Computed values

PBEsol+D3(BJ) predicts that ordered GaSb$_{0.5}$As$_{0.5}$ (space group Cmmm) (remark: doubtful: it includes the strain energy of another functional's geometry) has an energy of mixing from GaAs and GaSb in the P42/mnm structure of 15.00 meV/atom.
WC gives ordered GaSb$_{0.75}$As$_{0.25}$ (space group Amm2) (remark: doubtful: it includes the strain energy of another functional's geometry) an energy of mixing from GaAs and GaSb in the P42/mnm structure of 16.90 meV/atom.